Computed values

HSE06 predicts that tetragonal BaLaMnRuO<sub>6</sub> in I-4 (remark: doubtful: it includes the strain energy of another functional's geometry) has an enthalpy of formation of -2.34 eV atom⁻¹. r2SCAN predicts that cubic Nb<sub>7</sub>Ni in Im-3m has a VRH Poisson's ratio of 0.362, a longitudinal acoustic velocity (polycrystalline average) of 5.385 km s⁻¹, a S-wave velocity of the polycrystalline material of 2.505 km s⁻¹ and a Debye temperature (elastic) of 326.4 K. LDA (VWN) gives B19 TiAu in Pmma (+0.75% uniaxial strain along [010]) a magnetic moment per atom of 0.24 Bohr magnetons per atom. HSE06 predicts that NiAs-type vanadium monosulfide in P6<sub>3</sub>/mmc (at 5 GPa) has a calculated band gap of 0.00 eV. CHGNet 0.3.0 (machine-learned potential) gives rhombohedral Mg<sub>2</sub>ZrTiO<sub>6</sub> in R3 a volume per atom of 11.2 Å³/atom. SCAN predicts that fcc Ar in Fm-3m (at 6 GPa) (remark: doubtful) has a directionally averaged hole effective mass (harmonic mean) of 1.517 m_e. HSE06 gives rosiaite-type nickel antimonate (at 6 GPa) a magnetic moment per atom of 0.22 Bohr magnetons per atom. PBEsol gives rhombohedral Sc<sub>2</sub>InSe in R3m a volume per atom of 21.8 Å³/atom. r2SCAN gives monoclinic CuCdAlTe<sub>3</sub> in Cm a G<sub>Hill</sub> of 21.23 GPa, an aggregate Young's modulus Y (VRH) of 55.69 GPa, a VRH Poisson's ratio of 0.312, a longitudinal acoustic velocity (polycrystalline average) of 3.779 km s⁻¹ and a S-wave velocity of the polycrystalline material of 1.976 km s⁻¹. GW (G0W0@HSE06) gives tetragonal LiIn<sub>5</sub>S<sub>4</sub>Se<sub>4</sub> in P-42m (+1% uniaxial strain along [110]) a calculated direct gap E<sub>g</sub>,dir of 2.471 eV. HSE06 predicts that tetragonal Ni<sub>5</sub>GaP in P4/mmm (on the lattice of Pd5GaP) has an elastic stiffness coefficient c<sub>33</sub> of 65.97 GPa, an elastic stiffness coefficient c<sub>44</sub> of 28.33 GPa, a VRH Poisson's ratio of 0.107, a longitudinal acoustic velocity (polycrystalline average) of 3.420 km s⁻¹, a S-wave velocity of the polycrystalline material of 2.269 km s⁻¹ and a Debye temperature (elastic) of 301.7 K. rSCAN predicts that CdGeO3 in R-3c has a directionally averaged hole effective mass (harmonic mean) of 1.941 m_e. PBEsol predicts that InCu2SnBi in C2/m has a Debye temperature (elastic) of 182.2 K. PET-OMAD-S (machine-learned potential) predicts that monoclinic Nb<sub>3</sub>Cu<sub>2</sub>Al<sub>4</sub> in C2/m has an enthalpy of formation of -0.22 eV atom⁻¹. r2SCAN predicts that hexagonal CaCdOS in P6<sub>3</sub>mc has a volume per atom of 19.6 Å³/atom. r2SCAN predicts that orthorhombic SrCa<sub>3</sub>Ir<sub>2</sub>Ag<sub>2</sub>N<sub>2</sub> in Fmmm has an enthalpy of formation of -0.62 eV atom⁻¹.